Mo on Al's site near the interface of amorphous Al2O3 on monolayer MoS2, 2.0 Å into the amorphous Al2O3 from interface 1, at a site bonded to 4 O
functional: HSE06+D3(BJ)
remark: one site in one model; the defect moves or rebonds away from this site
total spin moment in charge state +2: 1 μB
shortest bond distance from the Mo atom, to a neighbouring O, charge state +2: 1.781 Å
IAO charge of the Mo atom, charge state +2: 1.83 e
maximum Hirshfeld spin moment on a single atom (Mo), charge state +2: 0.81 μB

O vacancy with added H and F near the interface of nitrided SiO2 on the polar faces of 4H-SiC, 0.9 Å into the amorphous SiO$_{2}$ from interface 1, the Si face, (0001), of 4H-SiC against nitrided SiO$_{2}$
functional: hybrid DFT (HSE06)
remark: one site in one model
total spin moment in charge state 0: 0.00 μB

regular Si atom (as a self-trapping site) near the interface of amorphous HfO2 on amorphous SiO2, z = 2.9 Å into a-SiO$_{2}$ (z = 0 at interface 1), bonding neighbors: 4 O
functional: hybrid DFT (HSE06)
remark: one site in one model
total spin moment in charge state 0: 0.00 μB

O-vacancy–H complex near the SiO$_{2}$/Si$_{0.75}$Ge$_{0.25}$(001) interface (Si$_{0.75}$Ge$_{0.25}$ strained to Si), depth in a-SiO$_{2}$ = 1.8 Å, relative to interface 1
functional: hybrid DFT (HSE06)
remark: one site in one model; its depth differs with its charge
total spin moment in charge state -1: 0.00 μB
shortest bond distance from the H atom, to a neighbouring Si, charge state -1: 1.462 Å
IAO charge of the H atom, charge state -1: -0.20 e

In_Al near the a-Al$_{2}$O$_{3}$/a-InGaZnO$_{4}$ interface, z = 4.5 Å into a-Al$_{2}$O$_{3}$ (z = 0 at interface 2), bonding neighbors: 5 O
functional: hybrid DFT (HSE06)
remark: one site in one model
total spin moment in charge state 0: 0.00 μB
shortest bond distance from the In atom, to a neighbouring O, charge state 0: 2.021 Å
IAO charge of the In atom, charge state 0: 1.33 e

defect complex of C_O and H near the interface of amorphous SiO$_{2}$ on amorphous InGaZnO$_{4}$, depth in a-InGaZnO$_{4}$ = 2.5 Å, relative to interface 2
functional: hybrid DFT (HSE06)
remark: one site in one model; the passivant doesn't stay bonded at the defect; its depth differs with its charge
total spin moment in charge state +5: 0.00 μB

near-interfacial B_i defect in an a-Al$_{2}$O$_{3}$/a-InGaZn$_{4}$O$_{7}$ stack, site in a-InGaZn$_{4}$O$_{7}$ at 1.2 Å from interface no. 1, coordinated by 3 O in the +3 state and by 3 O in the +1 state
functional: hybrid DFT (HSE06)
remark: one site in one model; its depth differs with its charge
total spin moment in charge state +3: 0.00 μB
shortest bond distance from the B atom, to a neighbouring O, charge state +3: 1.352 Å
IAO charge of the B atom, charge state +3: 0.60 e

an O vacancy with added 2 H near the interface of amorphous La2O3 on amorphous HfO2, 0.5 Å into the amorphous HfO2 from interface 1
functional: hybrid DFT (HSE06)
remark: one site in one model
total spin moment in charge state 0: 0.00 μB